Computed values

[RPBE//rev-vdW-DF2] CH2NCH2* on Al-terminated Ni2Al3(10-11) (remark: the same calculation in rev-vdW-DF2 missed its lab check): formation energy taking CH4(g), NH3(g) and H2(g) as reference states = 2.19 eV
[DFT-r2SCAN] O-vacancy defect in a-In-Hf-Zn-O of metal composition In:Hf:Zn = 3:1:2 (atomic), site average, E_F at the conduction-band edge, referenced to ½O2 (remark: a learned potential made the glass; not checked against measurements): energy of formation for charge state +2 = 3.01 eV
[DFT-HSE06] interstitial H near the interface of amorphous Al2O3 on ZnO(11-20), 1.8 Å into the amorphous Al2O3 from interface 1, bonded to 1 O at charge +1, bonded to 1 Al at charge -1, Fermi level at the VBM of ZnO, against H2 molecules (remark: one site in one model; not converged with the cell's size; not checked against measurements): formation energy for a defect charge of +1 = -3.14 eV
[r²SCAN+rVV10//rev-vdW-DF2] SiI2OCH(CH3)2 adsorbed on the (131) surface of C54-phase TiSi2 with mixed Si/Ti termination (lattice parameters a < b < c) (remark: the same calculation in rev-vdW-DF2 missed its lab check; some starts fell apart, so it may be short-lived): E_f vs. CH4(g), H2O(g), SiH4(g), HI(g) and H2(g) = -2.70 eV
[r²SCAN+rVV10//rev-vdW-DF2] cyclo[C(O)CCH2CHCHCCHCH] adsorbed on Rh(100) (remark: the same calculation in rev-vdW-DF2 missed its lab check): formation energy taking H2O(g), CH4(g) and H2(g) as reference states = 8.46 eV
[optB88-vdW//rev-vdW-DF2] CHOH adsorbed on Mo(110) precovered with 2.9 (CH3)3CN per nm², 1.75 nm² cell (remark: the same calculation in rev-vdW-DF2 missed its lab check on clean surfaces): formation energy taking CH4(g), H2O(g) and H2(g) as reference states = 1.18 eV
[DFT-HSE06] Zn_Hf defect near the interface between amorphous HfO2 and the amorphous InGa3Zn2O8 beneath it, interface 2, 1.3 Å into amorphous HfO2, O coordination 6, Fermi energy at the top of the a-InGa3Zn2O8 valence band, referenced to hcp Zn and hcp Hf (remark: one site in one model; a hybrid's energy for a metal is a doubtful reference; not checked against measurements): formation energy for a defect charge of 0 = 9.82 eV, formation energy for a defect charge of -1 = 11.03 eV
[DFT-r2SCAN] H interstitial defect in the vicinity of the monoclinic ZrO2(001)/a-SiO2 interface, 0.1 Å into the amorphous SiO2 from interface 1, bonded to 1 O at charge +1, bonded to 1 Si + 1 Zr at charge -1, Fermi level at the VBM of monoclinic ZrO2, against H2 molecules (remark: one site in one model; not checked against measurements): formation energy for a defect charge of +1 = -2.89 eV, formation energy for a defect charge of -1 = 4.50 eV